{"compound": "B1 Cu1 S1 Se1", "space_group": "Cc", "method": "GGA-PBEsol", "hole effective mass (harmonic mean over directions) [m0]": 0.350, "isotropic shear modulus μ (Hill approximation) [GPa]": 58.96, "E_Hill [GPa]": 150.8, "median optical transition energy [eV]": 4.814, "νH": 0.279}
{"compound": "C6HCl2N3O6", "space_group": "C2", "system": "at 1.5 GPa", "method": "r2SCAN+D3(BJ)", "remark": "doubtful", "hole effective mass (harmonic mean over directions) [m0]": 4.074}
{"compound": "Al1 Cs2 Ga1 S4", "space_group": "C2", "method": "LDA", "remark": "doubtful", "hole effective mass (harmonic mean over directions) [m0]": 2.081}
{"compound": "red lead (Pb3O4)", "system": "(100) biaxial strain, ε = -2%", "method": "r²SCAN", "remark": "doubtful", "hole effective mass (harmonic mean over directions) [m0]": 1.209}
{"compound": "Al1 Nb1 O6 Pb2", "space_group": "Fm-3m", "system": "+2.4% strain along [110], no Poisson relaxation", "method": "GLLB-SC", "hole effective mass (harmonic mean over directions) [m0]": 0.520}
{"compound": "Al8 C2 O1 S7", "space_group": "Cm", "system": "under biaxial strain of +1.5% in the (010) plane, other dimensions fixed", "method": "GGA-PBEsol", "hole effective mass (harmonic mean over directions) [m0]": 1.054, "strain energy Es [meV atom⁻¹]": 2.822, "average of the two in-plane principal stresses (tension taken as positive) [GPa]": 1.656}
{"compound": "Ba1 H4 O4 P2", "space_group": "Ccce", "system": "under uniaxial strain of -0.5% in the [001] direction", "method": "r2SCAN+D3(BJ)", "hole effective mass (harmonic mean over directions) [m0]": 1.514}
{"compound": "Bi1 Cu2 La1 O2 Te2", "space_group": "Cm", "method": "r²SCAN", "hole effective mass (harmonic mean over directions) [m0]": 0.575, "E − E(P4mm ordering) [meV atom⁻¹]": -7.356}